Computed values

ordered Sn0.5Si0.5C [#160]; GGA-PBEsol; calculated band gap: 0.9 eV